Computed values

HSE06 gives Ni5PdIn2 (space group I4/mmm) (remark: doubtful) a shear modulus (VRH average) of 37.76 GPa, a Hill Young's modulus E_H of 103.9 GPa, a second-order elastic constant C11 of 238.7 GPa, a second-order elastic constant C12 of 71.45 GPa, a second-order elastic constant C13 of 120.4 GPa and a second-order elastic constant C33 of 163.2 GPa. PBEsol0 gives Al5In2Sb6As (space group R3m, rhombohedral) ((0001) biaxial strain, ε = -3%) a calculated direct band gap of 1.330 eV. HSE06 gives LiB3S5 (space group P1) a crystal density of 2.001 g/cm³, an average distance from each atom to its closest neighbor of 1.883 angstrom, an a of 5.364 angstrom, a lattice parameter b of 6.052 angstrom, a lattice parameter c of 6.029 angstrom and an average Li-site bond length (16 nearest neighbors) of 3.436 angstrom. SOGGA predicts that Pb2TeSe6 (space group C2/m, monoclinic) has a calculated bandgap energy of 0.00 eV. PBEsol gives Cd4Pb2Se3Te3 (space group Cm, monoclinic) an electron effective mass m* of 0.30 m0. MACE-MPA-0 (machine-learned potential) predicts that AlIn3NSb3 (space group P3m1, trigonal) has a bulk modulus B of 47 GPa. r2SCAN+SOC predicts that SnAu4GeSb2 (space group Imma, orthorhombic) (Imma ordering, 62% unlike pairs) (remark: doubtful: it includes the strain energy of another functional's geometry) has a formation enthalpy of 0.02 eV/atom. r2SCAN gives SrBa2P2O8 (space group R-3m, rhombohedral) a calculated direct band gap of 6.166 eV. HSEsol predicts that TaMoTiC3 (space group P3m1, trigonal) (uniaxial strain ε = -2% along [0001]) has a mean density of states in a window of roughly ±0.2 eV centred on E_F of 0.264 states/eV per atom. SevenNet-l3i5 (machine-learned potential) predicts that Ag3Au2 (space group I4/mmm, tetragonal) has a volume per atom of 18.1 Å³/atom. r2SCAN gives RuLuBa2O6 (space group Fm-3m, cubic) (input structure in space group R-3) (remark: not the ground state) a calculated bandgap energy of 0.80 eV. HSE06+D3 gives C3H3BrN2O3 (space group P2_1/m, monoclinic) ((100) biaxial strain, ε = +0.5%) a volume per atom of 12.3 Å³/atom.